the sodium niobium sulfide NaNbS3 [R3c, rhombohedral] was studied in GGA-PBE, where its hole mass (harmonic mean over directions) equals 0.931 m_e.
Within GGA-PBEsol, Ge2SiN4 [Cc] (remark: doubtful) is found to have a hole mass (harmonic mean over directions) of 1.299 m_e.
A sheet of Mo2SeS3 (+1.2% uniaxial strain along a shortest lattice vector) was studied in GFN1-xTB (tight binding), where its hole mass (harmonic mean over directions) equals 1.267 m_e, its energy relative to the unstrained cell equals 1.064 meV/atom and its uniaxial stress, positive in tension equals 0.887 N/m.
Within LDA, ilmenite CdO3Sn (uniaxially strained by +2.4% along [0001], zero transverse strain) (remark: doubtful) is found to have a hole mass (harmonic mean over directions) of 2.273 m_e.
the scandium gallium oxide ScGaO3 [Cm, monoclinic] (ε_biax = -0.8% in the (010) plane) was studied in GGA-PBE (remark: doubtful), where its hole mass (harmonic mean over directions) equals 2.268 m_e.
Within GLLB-SC, ordered GeS0.25Se0.75 [Pm, monoclinic] is found to have a hole mass (harmonic mean over directions) of 0.641 m_e.
Within GGA-PBE, the magnesium zinc oxide MgZn2O3 [Cm, monoclinic] ([010] axis strained uniaxially by -1%) is found to have a hole mass (harmonic mean over directions) of 0.704 m_e, an energy relative to the unstrained cell of 0.505 meV/atom and a uniaxial stress, positive in tension of -1.232 GPa.
SnGeSiS6 [P2] was studied in GGA-PBEsol, where its hole mass (harmonic mean over directions) equals 1.250 m_e.